Computed values

- amorphous 1:2:1 indium-gallium-zinc oxide, H atom (neighbours Ga at 1.61 Å (which has 3 O); nearest O at 2.55 and 2.64 Å) at an O vacancy holding one H (charge 0; as H on metal; the missing O was bonded to 1 In and 2 Ga; nearest metals Ga at 1.9 Å, In at 2.6 Å, Ga at 2.7 Å, In at 3.0 Å and In at 3.6 Å): LAK on r²SCAN geometries (remark: not checked against measurements; a learned potential made the glass; this form is never the stable one in HSE06) one-third of the trace of the ¹H hyperfine tensor 27.8 MHz, ¹H HFCC (smallest-magnitude principal component) 22.6 MHz, principal value of A(¹H) with the second-largest magnitude 22.8 MHz, ¹H hyperfine coupling tensor principal component (largest in magnitude) 38.1 MHz
- amorphous 1:3:2 indium-gallium-zinc oxide, H atom (neighbours Zn at 1.75 Å (which has 4 O); nearest O at 2.31 and 2.40 Å) with the most spin in its sphere at interstitial H (charge 0; as H on metal; nearest metals Zn at 1.7 Å, Ga at 2.8 Å, Ga at 2.8 Å, Zn at 3.0 Å and Zn at 3.1 Å): DFT (r2SCAN) (remark: a learned potential made the glass; the structure isn't a minimum in HSE06; this form is never the stable one in HSE06) one-third of the trace of the ¹H hyperfine tensor 1037 MHz, ¹H HFCC (smallest-magnitude principal component) 1035 MHz, principal value of A(¹H) with the second-largest magnitude 1036 MHz, ¹H hyperfine coupling tensor principal component (largest in magnitude) 1040 MHz
- am-InGaZnO4, H atom (neighbours Ga at 1.57 Å (which has 3 O); nearest O at 2.46 and 2.60 Å) at an O vacancy holding one H (charge 0; as H on metal; the missing O was bonded to 2 In and 1 Ga; nearest metals Ga at 2.1 Å, Ga at 2.3 Å, In at 2.5 Å, In at 2.7 Å and In at 3.4 Å): LAK on r²SCAN geometries (remark: not checked against measurements; a learned potential made the glass; it may ionize in a larger cell; this form is never the stable one in HSE06) one-third of the trace of the ¹H hyperfine tensor 16.7 MHz, ¹H HFCC (smallest-magnitude principal component) 16.1 MHz, principal value of A(¹H) with the second-largest magnitude 16.3 MHz, ¹H hyperfine coupling tensor principal component (largest in magnitude) 17.8 MHz
- amorphous 1:1:2 indium-gallium-zinc oxide, H atom (neighbours Zn at 1.78 Å (which has 5 O); nearest O at 2.14 and 2.38 Å) with the most spin in its sphere at interstitial H (charge 0; as H on metal; nearest metals Zn at 1.8 Å, Ga at 2.7 Å, Zn at 2.9 Å, In at 2.9 Å and In at 3.2 Å): HSE06 on r²SCAN geometries (remark: a learned potential made the glass; the structure isn't a minimum in HSE06; this form is never the stable one in HSE06) one-third of the trace of the ¹H hyperfine tensor 1127 MHz, ¹H HFCC (smallest-magnitude principal component) 1122 MHz, principal value of A(¹H) with the second-largest magnitude 1128 MHz, ¹H hyperfine coupling tensor principal component (largest in magnitude) 1131 MHz
- amorphous 1:4:1 indium-gallium-zinc oxide, H atom (neighbours Zn at 2.04 Å (which has 5 O), Ga at 2.14 Å (5 O); nearest O at 2.18 and 2.36 Å) with the most spin in its sphere at interstitial H (charge 0; as H on metal; nearest metals Zn at 2.0 Å, Ga at 2.1 Å, Ga at 2.6 Å, Ga at 2.9 Å and Ga at 3.2 Å): DFT (r2SCAN) (remark: a learned potential made the glass; this form is never the stable one in HSE06) one-third of the trace of the ¹H hyperfine tensor 1142 MHz, ¹H HFCC (smallest-magnitude principal component) 1138 MHz, principal value of A(¹H) with the second-largest magnitude 1144 MHz, ¹H hyperfine coupling tensor principal component (largest in magnitude) 1145 MHz
- amorphous Ga-Zn mixed oxide with a molar Ga-to-Zn ratio of 2:1, H atom (neighbours Ga at 1.63 Å (which has 3 O), Zn at 1.92 Å (3 O); nearest O at 2.65 and 2.71 Å) at an O vacancy holding one H (charge 0; as H on metal; the missing O was bonded to 2 Ga and 1 Zn; nearest metals Zn at 1.9 Å, Ga at 2.0 Å, Ga at 2.5 Å, Ga at 2.7 Å and Ga at 3.2 Å): HSE06 on r²SCAN geometries (remark: not checked against measurements; a learned potential made the glass; this form is never the stable one in HSE06) one-third of the trace of the ¹H hyperfine tensor 21.7 MHz, ¹H HFCC (smallest-magnitude principal component) 18.4 MHz, principal value of A(¹H) with the second-largest magnitude 20.3 MHz, ¹H hyperfine coupling tensor principal component (largest in magnitude) 26.3 MHz
- amorphous 3:1:2 indium-gallium-zinc oxide, H atom (neighbours Ga at 1.67 Å (which has 3 O), In at 2.09 Å (4 O), In at 2.43 Å (5 O); nearest O at 2.52 and 2.60 Å) at an O vacancy holding one H (charge 0; as H on metal; the missing O was bonded to 3 In and 1 Ga; nearest metals In at 2.0 Å, Ga at 2.1 Å, In at 2.2 Å, In at 2.3 Å and Zn at 3.2 Å): HSE06 on r²SCAN geometries (remark: not checked against measurements; a learned potential made the glass; it may ionize in a larger cell; this form is never the stable one in HSE06) one-third of the trace of the ¹H hyperfine tensor 98 MHz, ¹H HFCC (smallest-magnitude principal component) 92.0 MHz, principal value of A(¹H) with the second-largest magnitude 94.0 MHz, ¹H hyperfine coupling tensor principal component (largest in magnitude) 108 MHz
- amorphous In-Ga mixed oxide with a molar In-to-Ga ratio of 1:5, H that isn't a hydroxyl's at interstitial H (charge 0; with a neutral H atom or a hole on O): HSE06 on r²SCAN geometries (remark: not checked against measurements; a learned potential made the glass; such forms are almost never the stable ones; most sites aren't minima in HSE06) average isotropic ¹H HFCC for 5 sites 1248 MHz, lowest isotropic hyperfine constant of ¹H across 5 sites 1111 MHz, maximum isotropic ¹H hyperfine coupling constant over 5 sites 1347 MHz, ¹H isotropic HFCC std. dev. (1σ, 5 sites) 91 MHz
- amorphous Ga-Zn mixed oxide with a molar Ga-to-Zn ratio of 1:5, H atom (neighbours Ga at 1.60 Å (which has 3 O), Zn at 2.14 Å (4 O), Zn at 2.25 Å (3 O); nearest O at 2.59 and 2.68 Å) at an O vacancy holding one H (charge 0; as H on metal; the missing O was bonded to 1 Ga and 3 Zn; nearest metals Ga at 1.7 Å, Zn at 2.2 Å, Zn at 2.3 Å, Zn at 2.7 Å and Zn at 3.3 Å): LAK on r²SCAN geometries (remark: not checked against measurements; a learned potential made the glass; it may ionize in a larger cell; this form is never the stable one in HSE06) one-third of the trace of the ¹H hyperfine tensor 8.6 MHz, ¹H HFCC (smallest-magnitude principal component) 7.6 MHz, principal value of A(¹H) with the second-largest magnitude 7.9 MHz, ¹H hyperfine coupling tensor principal component (largest in magnitude) 10.2 MHz
- amorphous Ga-Zn oxide (Ga:Zn = 1:1), H atom (neighbours Ga at 1.73 Å (which has 3 O), Zn at 1.84 Å (3 O); nearest O at 2.63 and 2.65 Å) at an O vacancy holding one H (charge 0; as H on metal; the missing O was bonded to 2 Ga and 2 Zn; nearest metals Ga at 1.6 Å, Ga at 1.7 Å, Zn at 2.1 Å, Zn at 2.4 Å and Zn at 2.9 Å): LAK on r²SCAN geometries (remark: not checked against measurements; a learned potential made the glass; this form is never the stable one in HSE06) one-third of the trace of the ¹H hyperfine tensor 250 MHz, ¹H HFCC (smallest-magnitude principal component) 247 MHz, principal value of A(¹H) with the second-largest magnitude 250 MHz, ¹H hyperfine coupling tensor principal component (largest in magnitude) 254 MHz
- amorphous In-Ga-Zn oxide (In:Ga:Zn = 1:1:4), H atom (neighbours Zn at 1.64 Å (which has 3 O), Zn at 1.73 Å (4 O); nearest O at 2.68 and 2.73 Å) at an O vacancy holding one H (charge 0; as H on metal; the missing O was bonded to 4 Zn; nearest metals Zn at 1.5 Å, Zn at 2.3 Å, Zn at 2.9 Å, Zn at 3.1 Å and Zn at 3.2 Å): HSE06 on r²SCAN geometries (remark: not checked against measurements; a learned potential made the glass; it may ionize in a larger cell; this form is never the stable one in HSE06) one-third of the trace of the ¹H hyperfine tensor 16.9 MHz, ¹H HFCC (smallest-magnitude principal component) 15.1 MHz, principal value of A(¹H) with the second-largest magnitude 15.4 MHz, ¹H hyperfine coupling tensor principal component (largest in magnitude) 20.1 MHz
- amorphous In-Zn mixed oxide with a molar In-to-Zn ratio of 2:1, H atom (neighbours Zn at 1.73 Å (which has 3 O), In at 1.91 Å (5 O); nearest O at 2.60 and 2.62 Å; H at 2.18 Å) with the most spin in its sphere at an O vacancy holding two H (charge +1; as two H on metals; the missing O was bonded to 2 In and 2 Zn; nearest metals Zn at 2.1 Å, In at 2.3 Å, In at 2.5 Å, In at 3.0 Å and Zn at 3.3 Å): HSE06 on r²SCAN geometries (remark: a learned potential made the glass; the structure isn't a minimum in HSE06; this form is never the stable one in HSE06) one-third of the trace of the ¹H hyperfine tensor 318 MHz, ¹H HFCC (smallest-magnitude principal component) 317 MHz, principal value of A(¹H) with the second-largest magnitude 318 MHz, ¹H hyperfine coupling tensor principal component (largest in magnitude) 319 MHz
- amorphous In-Zn oxide (In:Zn = 5:1), H atom (neighbours Zn at 1.77 Å (which has 3 O), In at 1.95 Å (5 O); nearest O at 2.74 and 2.82 Å; H at 1.74 Å) at an O vacancy holding two H (charge +1; as two H on metals; the missing O was bonded to 4 In and 1 Zn; nearest metals Zn at 1.9 Å, In at 2.4 Å, In at 2.6 Å, In at 2.8 Å and In at 2.8 Å): LAK on r²SCAN geometries (remark: a learned potential made the glass; the structure isn't a minimum in HSE06; this form is never the stable one in HSE06) one-third of the trace of the ¹H hyperfine tensor 407 MHz, ¹H HFCC (smallest-magnitude principal component) 404 MHz, principal value of A(¹H) with the second-largest magnitude 406 MHz, ¹H hyperfine coupling tensor principal component (largest in magnitude) 412 MHz
- amorphous In-Zn mixed oxide with a molar In-to-Zn ratio of 1:2, H atom (neighbours Zn at 1.70 Å (which has 4 O), In at 1.96 Å (4 O); nearest O at 2.17 and 2.39 Å) at interstitial H (charge 0; as H on metal; nearest metals Zn at 1.7 Å, In at 2.0 Å, Zn at 2.3 Å, In at 2.8 Å and In at 2.9 Å): LAK on r²SCAN geometries (remark: a learned potential made the glass; the structure isn't a minimum in HSE06; this form is never the stable one in HSE06) one-third of the trace of the ¹H hyperfine tensor 562 MHz, ¹H HFCC (smallest-magnitude principal component) 559 MHz, principal value of A(¹H) with the second-largest magnitude 561 MHz, ¹H hyperfine coupling tensor principal component (largest in magnitude) 565 MHz
- amorphous Ga-Zn mixed oxide with a molar Ga-to-Zn ratio of 1:2, H atom (neighbours Zn at 1.78 Å (which has 4 O), Zn at 1.81 Å (3 O), Zn at 1.98 Å (4 O); nearest O at 2.46 and 2.54 Å) at interstitial H (charge 0; as H on metal; nearest metals Zn at 1.8 Å, Zn at 1.8 Å, Zn at 2.0 Å, Zn at 2.6 Å and Ga at 2.8 Å): LAK on r²SCAN geometries (remark: a learned potential made the glass; the structure isn't a minimum in HSE06; this form is never the stable one in HSE06) one-third of the trace of the ¹H hyperfine tensor 553 MHz, ¹H HFCC (smallest-magnitude principal component) 552 MHz, principal value of A(¹H) with the second-largest magnitude 553 MHz, ¹H hyperfine coupling tensor principal component (largest in magnitude) 555 MHz
- amorphous In-Ga-Zn oxide (In:Ga:Zn = 1:3:6), H atom (neighbours Zn at 1.76 Å (which has 4 O), Zn at 1.81 Å (3 O), Zn at 2.11 Å (4 O); nearest O at 2.32 and 2.52 Å) with the most spin in its sphere at interstitial H (charge 0; as H on metal; nearest metals Zn at 1.8 Å, Zn at 1.8 Å, Zn at 2.1 Å, Zn at 2.4 Å and Ga at 3.0 Å): HSE06 on r²SCAN geometries (remark: a learned potential made the glass; the structure isn't a minimum in HSE06; this form is never the stable one in HSE06) one-third of the trace of the ¹H hyperfine tensor 715 MHz, ¹H HFCC (smallest-magnitude principal component) 712 MHz, principal value of A(¹H) with the second-largest magnitude 715 MHz, ¹H hyperfine coupling tensor principal component (largest in magnitude) 718 MHz
- amorphous Ga-Zn oxide (Ga:Zn = 5:1), H atom (neighbours Ga at 1.75 Å (which has 4 O), Ga at 2.03 Å (3 O), Ga at 2.19 Å (3 O); nearest O at 2.33 and 2.64 Å) at an O vacancy holding one H (charge 0; as H on metal; the missing O was bonded to 3 Ga; nearest metals Ga at 1.3 Å, Ga at 1.7 Å, Ga at 2.8 Å, Ga at 3.3 Å and Ga at 3.5 Å): DFT (r2SCAN) (remark: not checked against measurements; a learned potential made the glass; this form is never the stable one in HSE06) one-third of the trace of the ¹H hyperfine tensor 174 MHz, ¹H HFCC (smallest-magnitude principal component) 163 MHz, principal value of A(¹H) with the second-largest magnitude 164 MHz, ¹H hyperfine coupling tensor principal component (largest in magnitude) 196 MHz
- am-Ga2O3, H atom (neighbours Ga at 1.65 Å (which has 4 O), Ga at 1.70 Å (4 O); nearest O at 2.35 and 2.46 Å) at an O vacancy holding one H (charge 0; as H on metal; the missing O was bonded to 3 Ga; nearest metals Ga at 1.7 Å, Ga at 1.8 Å, Ga at 2.4 Å, Ga at 3.0 Å and Ga at 3.2 Å): LAK on r²SCAN geometries (remark: not checked against measurements; a learned potential made the glass; this form is never the stable one in HSE06) one-third of the trace of the ¹H hyperfine tensor -0.3 MHz, ¹H HFCC (smallest-magnitude principal component) -1.0 MHz, principal value of A(¹H) with the second-largest magnitude -1.5 MHz, ¹H hyperfine coupling tensor principal component (largest in magnitude) 1.5 MHz
- amorphous In-Ga mixed oxide with a molar In-to-Ga ratio of 1:2, H atom (neighbours Ga at 1.68 Å (which has 4 O), Ga at 1.70 Å (4 O); nearest O at 2.47 and 2.52 Å) at an O vacancy holding one H (charge 0; as H on metal; the missing O was bonded to 1 In and 2 Ga; nearest metals Ga at 1.6 Å, Ga at 1.7 Å, In at 2.9 Å, Ga at 3.1 Å and Ga at 3.2 Å): DFT (r2SCAN) (remark: not checked against measurements; a learned potential made the glass; this form is never the stable one in HSE06) one-third of the trace of the ¹H hyperfine tensor 9 MHz, ¹H HFCC (smallest-magnitude principal component) 8.3 MHz, principal value of A(¹H) with the second-largest magnitude 8.4 MHz, ¹H hyperfine coupling tensor principal component (largest in magnitude) 10.4 MHz
- amorphous 2:1:1 indium-gallium-zinc oxide, H atom (neighbours Ga at 1.78 Å (which has 2 O), Zn at 1.80 Å (3 O), In at 2.23 Å (5 O); nearest O at 2.67 and 2.79 Å) at an O vacancy holding one H (charge 0; as H on metal; the missing O was bonded to 1 In, 1 Ga and 1 Zn; nearest metals Zn at 2.0 Å, Ga at 2.2 Å, In at 2.2 Å, Ga at 3.0 Å and Zn at 3.5 Å): LAK on r²SCAN geometries (remark: not checked against measurements; a learned potential made the glass; the structure isn't a minimum in HSE06; it may ionize in a larger cell; this form is never the stable one in HSE06) one-third of the trace of the ¹H hyperfine tensor 77.4 MHz, ¹H HFCC (smallest-magnitude principal component) 72.6 MHz, principal value of A(¹H) with the second-largest magnitude 72.7 MHz, ¹H hyperfine coupling tensor principal component (largest in magnitude) 87.0 MHz
- amorphous 4:2:3 indium-gallium-zinc oxide, H atom (neighbours Zn at 1.80 Å (which has 4 O), In at 2.04 Å (5 O); nearest O at 2.31 and 2.46 Å) at interstitial H (charge 0; as H on metal; nearest metals Zn at 1.8 Å, In at 2.0 Å, Zn at 3.1 Å, In at 3.1 Å and Zn at 3.1 Å): DFT (r2SCAN) (remark: a learned potential made the glass; the structure isn't a minimum in HSE06; this form is never the stable one in HSE06) one-third of the trace of the ¹H hyperfine tensor 595 MHz, ¹H HFCC (smallest-magnitude principal component) 592 MHz, principal value of A(¹H) with the second-largest magnitude 593 MHz, ¹H hyperfine coupling tensor principal component (largest in magnitude) 599 MHz
- amorphous 5:1:6 indium-gallium-zinc oxide, H atom (neighbours In at 1.80 Å (which has 4 O), In at 2.22 Å (5 O); nearest O at 2.63 and 2.67 Å) at an O vacancy holding one H (charge 0; as H on metal; the missing O was bonded to 3 In and 1 Ga; nearest metals In at 2.2 Å, Ga at 2.5 Å, In at 2.7 Å, In at 2.9 Å and Zn at 3.4 Å): LAK on r²SCAN geometries (remark: not checked against measurements; a learned potential made the glass; it may ionize in a larger cell; this form is never the stable one in HSE06) one-third of the trace of the ¹H hyperfine tensor 8.1 MHz, ¹H HFCC (smallest-magnitude principal component) 7.5 MHz, principal value of A(¹H) with the second-largest magnitude 7.7 MHz, ¹H hyperfine coupling tensor principal component (largest in magnitude) 9.2 MHz
- amorphous In-Ga-Zn oxide (In:Ga:Zn = 2:1:3), H atom (neighbours Zn at 1.61 Å (which has 3 O), Zn at 1.74 Å (4 O), Zn at 1.88 Å (4 O); nearest O at 2.17 and 2.47 Å) at interstitial H (charge 0; as H on metal; nearest metals Zn at 1.6 Å, Zn at 1.7 Å, Zn at 1.9 Å, Zn at 3.2 Å and Zn at 3.2 Å): LAK on r²SCAN geometries (remark: a learned potential made the glass; the structure isn't a minimum in HSE06; this form is never the stable one in HSE06) one-third of the trace of the ¹H hyperfine tensor 431 MHz, ¹H HFCC (smallest-magnitude principal component) 429 MHz, principal value of A(¹H) with the second-largest magnitude 430 MHz, ¹H hyperfine coupling tensor principal component (largest in magnitude) 434 MHz
- amorphous In-Zn mixed oxide with a molar In-to-Zn ratio of 1:1, H atom (neighbours Zn at 1.63 Å (which has 3 O), Zn at 1.87 Å (4 O), In at 2.42 Å (5 O); nearest O at 2.20 and 2.65 Å) at interstitial H (charge 0; as H on metal; nearest metals Zn at 1.6 Å, Zn at 1.9 Å, In at 2.4 Å, Zn at 3.1 Å and Zn at 3.2 Å): LAK on r²SCAN geometries (remark: a learned potential made the glass; the structure isn't a minimum in HSE06; this form is never the stable one in HSE06) one-third of the trace of the ¹H hyperfine tensor 438 MHz, ¹H HFCC (smallest-magnitude principal component) 437 MHz, principal value of A(¹H) with the second-largest magnitude 438 MHz, ¹H hyperfine coupling tensor principal component (largest in magnitude) 440 MHz
- amorphous In-Ga oxide (In:Ga = 2:1), H atom (neighbours Ga at 1.83 Å (which has 4 O), In at 2.03 Å (4 O), In at 2.43 Å (5 O); nearest O at 2.47 and 2.56 Å) at an O vacancy holding one H (charge 0; as H on metal; the missing O was bonded to 2 In and 1 Ga; nearest metals Ga at 1.9 Å, In at 2.2 Å, In at 2.3 Å, In at 3.4 Å and In at 3.5 Å): HSE06 on r²SCAN geometries (remark: not checked against measurements; a learned potential made the glass; this form is never the stable one in HSE06) one-third of the trace of the ¹H hyperfine tensor 19.3 MHz, ¹H HFCC (smallest-magnitude principal component) 16.5 MHz, principal value of A(¹H) with the second-largest magnitude 17.1 MHz, ¹H hyperfine coupling tensor principal component (largest in magnitude) 24.4 MHz
- amorphous 4:1:1 indium-gallium-zinc oxide, H atom (neighbours In at 1.78 Å (which has 5 O); nearest O at 2.70 and 2.72 Å) at an O vacancy holding one H (charge 0; as H on metal; the missing O was bonded to 2 In, 1 Ga and 1 Zn; nearest metals Zn at 2.0 Å, In at 2.3 Å, In at 2.3 Å, Ga at 2.3 Å and Ga at 3.3 Å): DFT (r2SCAN) (remark: not checked against measurements; a learned potential made the glass; it may ionize in a larger cell; this form is never the stable one in HSE06) one-third of the trace of the ¹H hyperfine tensor 27.2 MHz, ¹H HFCC (smallest-magnitude principal component) 26.4 MHz, principal value of A(¹H) with the second-largest magnitude 26.6 MHz, ¹H hyperfine coupling tensor principal component (largest in magnitude) 28.6 MHz
- amorphous In-Zn mixed oxide with a molar In-to-Zn ratio of 1:5, H atom (neighbours Zn at 1.69 Å (which has 3 O), Zn at 1.76 Å (4 O); nearest O at 2.41 and 2.55 Å) at an O vacancy holding one H (charge 0; as H on metal; the missing O was bonded to 1 In and 2 Zn; nearest metals In at 1.7 Å, Zn at 2.2 Å, Zn at 2.5 Å, Zn at 2.6 Å and Zn at 3.1 Å): DFT (r2SCAN) (remark: not checked against measurements; a learned potential made the glass; this form is never the stable one in HSE06) one-third of the trace of the ¹H hyperfine tensor 78.2 MHz, ¹H HFCC (smallest-magnitude principal component) 76.7 MHz, principal value of A(¹H) with the second-largest magnitude 77.0 MHz, ¹H hyperfine coupling tensor principal component (largest in magnitude) 80.7 MHz